Simulation summary

CoFe4MnO8 [F-43m] | LDA (VWN) (remark: doubtful: it includes the strain energy of another functional's geometry) | mixing energy relative to CoFe2O4 and MnFe2O4 in the Fd-3m structure -69.88 meV atom⁻¹